Simulation summary

cubic Fe3Al2Si3O12 [Ia-3d] was studied in B3LYP, where its calculated VBM–CBM gap equals 3.74 eV.